With harmonic transition-state theory on optB88-vdW//rev-vdW-DF2, we obtain for the SiH3–H bond-breaking step SiH4* → SiH3* + H* on Si-terminated Mo3Si(110) with 3.7 PF3 nm⁻² preadsorbed (slab area 1.35 × 10⁻¹⁴ cm² per cell) (remark: the same calculation in rev-vdW-DF2 missed its lab check on clean surfaces' barriers; the layer rearranges into a higher form than its reference, and a lower one may exist) a log10 of the rate constant of the forward reaction in s⁻¹ at 200 °C of 11.6, a log10 of the rate constant of the forward reaction in s⁻¹ at 300 °C of 11.9, a log10 of the rate constant of the forward reaction in s⁻¹ at 400 °C of 12.2, a log₁₀(k_−1/s⁻¹), reverse step, per site with θ = 1 for each reacting adsorbate, T = 300 °C of 12.4 and a log10 of the reactive sticking coefficient at 300 °C, neglecting site blocking by the layer of 0.0.

Calculations on IrCl3 adsorbed on Si-terminated IrSi(011) (axes b < a < c) precovered with 7.6 Si per nm² (1.57 nm² cell) with r2SCAN+rVV10//rev-vdW-DF2 (remark: the same calculation in rev-vdW-DF2 missed its lab check on clean surfaces; an adsorbed state may be short-lived; it may split as it lands) yield an adsorption energy, with more negative values meaning stronger binding of -6.76 eV.

Calculations on a shorted capacitor of wurtzite Al0.67Sc0.33N (0001) between W(110) electrodes (8 cation planes thick, ordered alloy with zigzag chains of the rarer cation, bcc W strained to fit the film, abrupt single-domain model, with 1/3 N added for each outermost cation at its top interface, at the top electrode) with LDA on r2SCAN+rVV10 geometries (remark: the same calculation in r2SCAN+rVV10 missed its lab check; includes any change in the interface's bonding) yield a change in electron barrier height on polarisation reversal (pointing away from the electrode minus towards it) of -0.33 eV.

Calculations on InN (P63mc) (wurtzite, uniaxial tension along [10-10], all other stress components relaxed) with HSE06 on r2SCAN geometries (remark: on a coarse k-mesh that may miss the band edges) yield an energy gap E_g at the strain of maximum r2SCAN stress of 0.12 eV.

Calculations on the loss of one H atom from adsorbed CH3CH2CH2C to the Rh(100) surface, leaving CH3CH2CHC* and H* with rev-vdW-DF2 (remark: not checked against measurements) yield a ΔE of reaction with adsorbates at infinite separation of 0.00 eV.

With HSE06 on r2SCAN geometries, we obtain for a Ga atom (bonded to 4 O; 3.06 Å from the defect) at interstitial H (charge -1; as a hydroxyl; nearest metals Zn at 2.3 Å, Zn at 2.4 Å, Zn at 2.5 Å, Zn at 2.6 Å and In at 2.8 Å) in a-InGaZnO (In:Ga:Zn = 2:1:3) (remark: such values missed their lab check; a learned potential made the glass; metals trap two of the electrons, and in HSE06 such forms are almost never as stable as charge +1; includes a lasting rearrangement of the glass) a gallium-71 quadrupolar coupling C_Q of 14.4 MHz.

With PBEsol, we obtain for the band of the Hf-O stretch of OH bonded to Hf (one mode per cell) at the reacting site after the step O-Hf(NEtMe)(OH)2* + H2O → O-Hf(OH)3* + HNEtMe (earlier: Hf(NEtMe)4 binds at O-H and loses NEtMe as HNEtMe, then H2O replaces the grafted group's NEtMe with OH, releasing HNEtMe (twice)) on α-cristobalite SiO2(101) surface with 4.9 single silanol groups per nm² (computational cell 1.6 nm² in area) (remark: not checked against measurements; the product may have lower forms; rough, from few k-points) an integrated IR absorption intensity per cell, summed over both in-plane polarisations of 180 km/mol.

Calculations on the Ba-Ba pair (Ba_Hf–Ba_Hf) in monoclinic HfO2 (P21/c) (charge -1, spin 1/2, about C1 symmetry, nucleus: Hf with 8 O at 2.12 to 2.32 Å, 2.32 Å from the atom with the most spin) with r2SCAN on HSE06 geometries (remark: this charge is never the stable one; the isotropic part lacks core polarization) yield an A_iso(¹⁷⁷Hf) of -14.9 MHz and a dipolar ¹⁷⁷Hf hyperfine coupling constant T (A∥ = a_iso + 2T) of -0.72 MHz.